Calculated properties

HSE06+D3 gives C2BiSbO6 [R3m, rhombohedral] (remark: doubtful: the cell and its end members may not have kept one structure) an enthalpy of mixing ΔH_mix from the R-3m end members CBiO3 and CSbO3 of 0.823 meV atom⁻¹.